Calculated properties

crystal & symmetry & theory & remark & result \\
\hline
Tl2CeAg2Se4 & C2/m & r²SCAN+rVV10 & - & E$_{hull}$ 0.0 meV atom⁻¹; cohesive energy (E$_{coh}$) 3.77 eV atom⁻¹; density ρ 7.57 g/cm³; formation energy per atom including spin-orbit coupling -0.827 eV atom⁻¹ \\
PbTlRbBr$_{6}$ & P312, no. 149 & r²SCAN+rVV10 & - & E$_{hull}$ 49 meV atom⁻¹; cohesive energy (E$_{coh}$) 2.72 eV atom⁻¹; density ρ 4.69 g/cm³; formation energy per atom including spin-orbit coupling -0.988 eV atom⁻¹ \\
Cs2PrBiS4 & P2/m & r²SCAN+rVV10 & 4f levels left out & E$_{hull}$ 0.0 meV atom⁻¹; density ρ 5.02 g/cm³; formation energy per atom including spin-orbit coupling -1.490 eV atom⁻¹ \\
KRbTeO$_{3}$ & P$\bar{3}$, no. 147 & r2SCAN & - & E$_{hull}$ 0.0 meV atom⁻¹; cohesive energy (E$_{coh}$) 3.69 eV atom⁻¹; density ρ 3.90 g/cm³; formation energy per atom including spin-orbit coupling -1.621 eV atom⁻¹ \\